RuMoNiSi6 (No. 107) (P = 4.5 GPa) was studied in PBEsol, where its theoretical energy gap equals 0.00 eV.